{"formula": "underdense amorphous InGaZnO₄ of density 5.53 g/cm³", "case": "In atom (bonded to 6 O; 3.59 Å from the defect) at an O vacancy holding one H (charge +1; as H on metal; the missing O was bonded to 2 In and 1 Zn; nearest metals In at 2.1 Å, In at 2.1 Å, Zn at 2.7 Å, Zn at 3.6 Å and Zn at 3.6 Å)", "xc": "r2SCAN", "remark": "not checked against measurements; a learned potential made the glass; without the cell's charged background, about 0.2 eV higher per unit of positive charge; with the core hole its sign may differ", "In 1s binding energy shift without final-state effects, relative to the In average in the defect-free film [eV]": 0.40, "In 1s binding energy shift without final-state effects, relative to the same atom in the absence of the defect [eV]": 0.05}